Simulation summary

[LAK on r2SCAN geometries] InGaZnO₄ in a low-density amorphous state at 5.24 g/cm³, O atom (bonded to 2 In and 1 Zn; 3.59 Å from the defect) at an O vacancy holding one H (charge -1; as H on metal; the missing O was bonded to 2 In and 2 Zn; nearest metals In at 1.7 Å, Zn at 1.8 Å, In at 2.1 Å, Zn at 2.3 Å and Ga at 3.4 Å) (remark: such values missed their lab check; a learned potential made the glass; it may ionize in a larger cell; metals trap two of the electrons, and in HSE06 such forms are almost never as stable as charge +1): ¹⁷O NMR quadrupolar coupling parameter C_Q = 4.30 MHz